Simulation summary

Calculations on HfV2C2 [Immm] with LAK (remark: doubtful: it includes the strain energy of another functional's geometry) yield an enthalpy of formation of -0.73 eV/atom.
Calculations on Ti3VN2 [Imma] with optB88-vdW (remark: doubtful: it includes the strain energy of another functional's geometry) yield an enthalpy of formation of -1.34 eV/atom.